| formula | space group | method | m_e* [m₀] | expt. |
|---|---|---|---|---|
| BaTiO3 | Amm2 | WC | 0.82 | BaTiO3 (phase not stated): electron mass 10 m_e (smallest effective mass, slightly oxygen-deficient) |
| H2TaNbO6 | R3, #146 | PBE | 0.72 | - |